At the DFT (r2SCAN) level, tetragonal F4KMoNaO2 [No. 129] shows a conduction-band density-of-states effective mass of 14 m_e, an effective density of states at the conduction band edge at 300 K of 1.4e+21 per cm³, a splitting between the lowest and second-lowest conduction bands of 0.00 eV, a hole effective mass m_p* of 7.1 m_e, a DOS effective mass m*_DOS (holes) of 11 m_e and a 300 K effective density of valence-band states N_V of 9.3e+20 per cm³.

According to DFT (r2SCAN), orthorhombic KO8SbV2 [No. 62] has a conduction-band density-of-states effective mass of 9.0 m_e, an effective density of states at the conduction band edge at 300 K of 6.7e+20 per cm³, a splitting between the lowest and second-lowest conduction bands of 0.00 eV, a hole effective mass m_p* of 5.7 m_e, a DOS effective mass m*_DOS (holes) of 11 m_e and a 300 K effective density of valence-band states N_V of 8.9e+20 per cm³.